First-principles data

| formula | system | theory | remark | result |
|---|---|---|---|---|
| amorphous gallium zinc oxide with an atomic Ga:Zn ratio of 1:5 | Zn atom (neighbours O at 1.91, 1.92 and 1.95 Å; nearest metal Zn at 2.89 Å; 1.85 Å from the defect) at an O vacancy (charge +1; the missing O was bonded to 1 Ga and 2 Zn; nearest metals Ga at 1.7 Å, Zn at 1.9 Å, Zn at 2.0 Å, Ga at 3.1 Å and Zn at 3.2 Å) | LAK on r²SCAN geometries | not checked against measurements; a learned potential made the glass; the isotropic part lacks core polarization; this form is never the stable one in HSE06 | contact hyperfine coupling to the Zn-67 nucleus 22.4 MHz; ⁶⁷Zn hyperfine principal value (smallest in magnitude) 15.6 MHz; ⁶⁷Zn hyperfine coupling Ayy (intermediate-magnitude principal value) 17.4 MHz; ⁶⁷Zn hyperfine principal value (largest in magnitude) 34.3 MHz |
| amorphous In-Ga-Zn oxide (In:Ga:Zn = 2:1:1) | O atom (bonded to 2 In and 2 Zn; 3.90 Å from the defect) at an O vacancy holding two H (charge 0; as two H on metals; the missing O was bonded to 1 In, 1 Ga and 1 Zn; nearest metals Zn at 1.5 Å, Ga at 2.0 Å, In at 2.2 Å, Ga at 2.8 Å and Zn at 3.7 Å) | r2SCAN | such values missed their lab check; a learned potential made the glass; the sign means little, as η is near 1 | C_Q (e²qQ/h) of ¹⁷O -1.86 MHz; electric field gradient asymmetry parameter 1 |
| a-InGaZnO (In:Ga:Zn = 2:2:1) | O atom (bonded to 1 In, 2 Ga and 1 Zn; 3.64 Å from the defect) at interstitial H (charge -1; as a hydroxyl; nearest metals Ga at 2.3 Å, In at 2.7 Å, Ga at 2.9 Å, In at 2.9 Å and Ga at 2.9 Å) | r2SCAN | not checked against measurements; a learned potential made the glass; metals trap two of the electrons, and in HSE06 such forms are almost never as stable as charge +1; without the cell's charged background, about 0.2 eV higher per unit of positive charge; with the core hole its sign may differ | initial-state O 1s core-level binding energy shift relative to the O average in the defect-free film 0.54 eV; initial-state ΔBE(O 1s) vs. the same atom without the defect 0.18 eV |
| TS1 structure for attack of HBr on Al(OH)₂(H₂O)-SbH₂ (a molecular model of AlSb) leading to Al–Sb cleavage in water | 3 further explicit waters, etchant at 1 mol/L, its parts already together, a path on which the metal first binds the new group; at this point: Al-Br forms | B3LYP-D4/C-PCM | - | Al–Sb_LG distance (LG: leaving group) 2.653 Å; modulus of the imaginary frequency ωi 48 1/cm; forming Al–Br bond distance 3.009 Å; angle between the incoming and leaving groups at the reaction center 84 deg |